Calculated properties

hydroxylated rutile SnO2(110), with 4.7 terminal OH and 4.7 bridging OH per nm², reaction O-H* + Ti(NMe2)4 → O-Ti(NMe2)3* + HNMe2 (first ligand exchange), 1.29 nm² cell
functional: HSE06-D3(BJ)//r²SCAN+rVV10
remark: r2SCAN+rVV10 missed its lab check on barriers; no saddle was found; sensitive to the slab's thickness; the barrier from the intact adsorbed state is unknown; the path ends above the lowest product, and the step's own rise may be far lower
overall activation energy, largest rise from any state to a later one, with desorption included: 0.64 eV

InF3(01-12) slab, ligand transfer F* + AlCl(CH3)2 → CH3* + AlFCl(CH3), which hands CH3 to a top In atom (originally bonded to 6 F), 1.17 nm² cell
functional: RPBE//r²SCAN+rVV10
remark: r2SCAN+rVV10 missed its lab check on barriers; a more strongly bound state lies off this path
overall energy barrier, desorption included (largest energy rise from any state to any later state): 0.72 eV

N penetration into W(100), 1.2 N atoms/nm², from its most stable site on the surface to that up to 2.15 Å deep
functional: RPBE on rescaled rev-vdW-DF2 geometries
remark: the same calculation in rev-vdW-DF2 missed its lab check
ZPE-uncorrected overall barrier: 4.50 eV

F penetration into Nb(110), 1.6 F atoms/nm², from its most stable site on the surface to that up to 2.15 Å deep
functional: BEEF-vdW on rescaled rev-vdW-DF2 geometries
remark: not checked against measurements
ZPE-uncorrected overall barrier: 4.02 eV

N penetration into Ru(10-11), 1.5 N atoms/nm², from its most stable site on the surface to that up to 2.15 Å deep
functional: BEEF-vdW on rescaled rev-vdW-DF2 geometries
remark: the same calculation in rev-vdW-DF2 missed its lab check
ZPE-uncorrected overall barrier: 2.13 eV

H penetration into Mo(111), the most weakly bound atom of an adsorbed layer of 9.7 H atoms/nm² (5 per cell), with the others left on the surface, from its most stable site on the surface to that up to 2.15 Å deep
functional: rev-vdW-DF2
remark: not checked against measurements
ZPE-uncorrected overall barrier: 1.19 eV
zero-point energy (ZPE) contribution to the activation barrier: 0.03 eV
attempt frequency at 300 °C: 7.6e+12 s⁻¹

CdF2(111), ligand transfer F* + SiHCl(CH3)2 → Cl* + SiHF(CH3)2, which hands Cl to a top Cd atom (originally bonded to 7 F), 1.50 nm² cell
functional: ωB97M-V//r²SCAN+rVV10
remark: r2SCAN+rVV10 missed its lab check on barriers; a more strongly bound state lies off this path
overall energy barrier, desorption included (largest energy rise from any state to any later state): 0.44 eV

a-SiO2 with 4.1 OH/nm², reaction O-H* + O-SiH2(NHtBu)* → (O)2SiH2* + tBuNH2 (later ligand exchange; following O-H* + SiH2(NHtBu)2 → O-SiH2(NHtBu)* + tBuNH2; the grafted Si is bonded to one O of the surface), 1.45 nm² cell
functional: ωB97M-V//r²SCAN+rVV10 with a CCSD(T) cluster correction
remark: r2SCAN+rVV10 missed its lab check on barriers; may be largely strain; one patch of a glass that a learned potential made; the path ends above the lowest product, and the step's own rise may be far lower
overall activation energy, largest rise from any state to a later one, with desorption included: 0.79 eV

outward migration of atomic sulfur at the silicon-terminated (021) surface of ZrSi2, axes c < a < b, 1.6 S atoms/nm², from its most stable site up to 2.58 Å deep to that on the surface
functional: RPBE on rescaled rev-vdW-DF2 geometries
remark: not checked against measurements; metastable, as a structure with a displaced host atom lies over 1 eV lower
ZPE-uncorrected overall barrier: 0.27 eV

near-surface P diffusion into the Si-terminated (112) slab of tetragonal WSi2, 1.2 P atoms/nm², from its most stable site on the surface to that up to 2.15 Å deep
functional: r²SCAN+rVV10 on rescaled rev-vdW-DF2 geometries
remark: not checked against measurements; the saddle leads to a state with a displaced host atom
ZPE-uncorrected overall barrier: 5.17 eV

oxygen outdiffusion at the copper (111) surface, the most weakly bound atom of an adsorbed layer of 5.9 O atoms/nm² (3 per cell), with the others left on the surface, from its most stable site up to 2.15 Å deep to that on the surface
functional: rev-vdW-DF2
remark: not checked against measurements; a host atom moved far off its site; the saddle leads to a state with another adatom moved
ZPE-uncorrected overall barrier: 0.30 eV

LiF(100) slab, ligand transfer F* + BBr3 → Br* + BFBr2, which hands Br to a top Li atom (originally bonded to 5 F), 1.18 nm² cell
functional: HSE06-D3(BJ)//r²SCAN+rVV10
remark: r2SCAN+rVV10 missed its lab check on barriers; a lower path may exist; a more strongly bound state lies off this path; the saddle may be that of another motion
overall energy barrier, desorption included (largest energy rise from any state to any later state): 0.64 eV

in-diffusion of F at Si/Ti-terminated C54-TiSi2(131), axes a < b < c, the most weakly bound atom of an adsorbed layer of 9.5 F atoms/nm² (7 per cell), with the others left on the surface, from its most stable site on the surface to that up to 2.15 Å deep
functional: rev-vdW-DF2
remark: not checked against measurements; metastable, as a structure with a displaced host atom lies lower; the saddle leads to a state with another adatom moved
ZPE-uncorrected overall barrier: 3.15 eV

hydroxylated β-Ga2O3(010), with 5.8 terminal OH and 5.8 bridging OH per nm², reaction O-H* + O-Ga(OH)2* → (O)2Ga(OH)* + H2O (condensation; following O-H* + GaMe3 → O-GaMe2* + CH4 and then O-GaMe2* + H2O → O-GaMe(OH)* + CH4 and then O-GaMe(OH)* + H2O → O-Ga(OH)2* + CH4; the grafted Ga is bonded to one O and one OH of the surface), 1.37 nm² cell
functional: ωB97M-V//r²SCAN+rVV10
remark: not checked against measurements; a higher saddle may lie on the way; may be largely strain; the path ends above the lowest product, and the step's own rise may be far lower
overall activation energy, largest rise from any state to a later one, with desorption included: 1.75 eV

amorphous-phase HfO2, θ(F) = 6.7 nm⁻², ligand transfer F* + SiCl(CH3)3 → Cl* + SiF(CH3)3, which hands Cl to a top Hf atom (originally bonded to 5 F and 1 O), 1.19 nm² cell
functional: HSE06-D3(BJ)//r²SCAN+rVV10
remark: r2SCAN+rVV10 missed its lab check on barriers; a more strongly bound state lies off this path; one patch of a glass that a learned potential made; the barrier may be largely the molecule's release from another site; the surface is metastable, as it has a lower form
overall energy barrier, desorption included (largest energy rise from any state to any later state): 1.12 eV

Si0.5Ge0.5(100)-(2×1), with one Cl on each dimer atom, etch step (*Si)GeCl3 + *Si-Cl → *Si-*Si + GeCl4(g), where the two that stay were already bonded before the step (GeCl4 leaving, with a neighbour's Cl; once the site has reacted with 2 HCl), at the Ge that starts bonded to Cl at 2.15, Cl at 2.16, Cl at 2.16 and Si at 2.45 Å, whose 2.45 Å bond breaks, 1.22 nm² cell
functional: HSE06-D3(BJ)//r²SCAN+rVV10 with a ωB97M-V cluster correction
remark: r2SCAN+rVV10 missed its lab check on barriers; a higher saddle may lie on the way; includes the strain of a crowded layer; one random arrangement of the alloy; the saddle covers only part of the step
overall activation energy (maximum energy rise from any state to any later state, desorption included): 1.86 eV

outward hopping of C atoms at the RuAl(110) surface with Al/Ru termination, 1.3 C atoms/nm², from its most stable site up to 2.15 Å deep to that on the surface
functional: rev-vdW-DF2
remark: not checked against measurements
ZPE-uncorrected overall barrier: 0.56 eV
zero-point energy (ZPE) contribution to the activation barrier: -0.03 eV
attempt frequency at 300 °C: 8.1e+12 s⁻¹

outward migration of atomic nitrogen at the aluminum-terminated (100) surface of NiAl, 1.5 N atoms/nm², from its most stable site up to 2.15 Å deep to that on the surface
functional: r²SCAN+rVV10 on rescaled rev-vdW-DF2 geometries
remark: not checked against measurements
ZPE-uncorrected overall barrier: 0.21 eV

N out-diffusion at the Al-terminated γ-TiAl(110) surface, indices of the four-atom cell, the most weakly bound atom of an adsorbed layer of 4.4 N atoms/nm² (3 per cell), with the others left on the surface, from its most stable site up to 2.15 Å deep to that on the surface
functional: BEEF-vdW on rescaled rev-vdW-DF2 geometries
remark: not checked against measurements; the shallow and deep sites lie at nearly one depth
ZPE-uncorrected overall barrier: 1.68 eV

outward diffusion of N at the Al/Ir-terminated IrAl(110) surface, the most weakly bound atom of an adsorbed layer of 5.9 N atoms/nm² (3 per cell), with the others left on the surface, from its most stable site up to 2.15 Å deep to that on the surface
functional: BEEF-vdW on rescaled rev-vdW-DF2 geometries
remark: not checked against measurements; the layer reconstructs the surface, and other reconstructions may be lower; a lower route may have been missed; the saddle leads to a state with another adatom moved
ZPE-uncorrected overall barrier: 0.66 eV

outward hopping of H atoms at the Ti5Si3(0001) surface with Si/Ti termination, 2.1 H atoms/nm², from its most stable site up to 2.15 Å deep to that on the surface
functional: r²SCAN+rVV10 on rescaled rev-vdW-DF2 geometries
remark: not checked against measurements; the slab may have a lower magnetic state
ZPE-uncorrected overall barrier: 0.01 eV

F in-diffusion at the Ru/Si-terminated CsCl-type RuSi(110) surface, 1.4 F atoms/nm², from its most stable site on the surface to that up to 2.15 Å deep
functional: r²SCAN+rVV10 on rescaled rev-vdW-DF2 geometries
remark: not checked against measurements; the shallow and deep sites lie at nearly one depth; the saddle leads to a state with a displaced host atom
ZPE-uncorrected overall barrier: 5.51 eV

O out-diffusion at the stepped Ir(211) surface, the most weakly bound atom of an adsorbed layer of 15.1 O atoms/nm² (11 per cell), with the others left on the surface, from its most stable site 2.15 to 4.3 Å deep to that up to 2.15 Å deep
functional: rev-vdW-DF2
remark: not checked against measurements
ZPE-uncorrected overall barrier: 1.72 eV
zero-point energy (ZPE) contribution to the activation barrier: -0.06 eV
attempt frequency at 300 °C: 1.5e+13 s⁻¹

hydroxylated ZrO2 (monoclinic) (-111), 4.5 bridging OH/nm^2, reaction O-H* + SiH(NMe2)3 → O-SiH(NMe2)2* + HNMe2 (first ligand exchange), 1.33 nm² cell
functional: r²SCAN+rVV10
remark: this method missed its lab check on barriers; the path ends above the lowest product, and the step's own rise may be far lower
overall activation energy, largest rise from any state to a later one, with desorption included: 0.58 eV